the gas-phase dissociative electron attachment e⁻ + GeCl2(OMe2) → GeCl(OMe2) + Cl⁻; B2GP-PLYP-D3(BJ)//ωB97X-D3(BJ) (remark: not checked against measurements); E_th (thermochemical, 0 K) 0.60 eV
electron-attachment-induced cleavage of vapor-phase InFBr into neutral InBr and the atomic fluorine anion; PBE0-D3(BJ)//ωB97X-D3(BJ) (remark: not checked against measurements); E_th (thermochemical, 0 K) -0.49 eV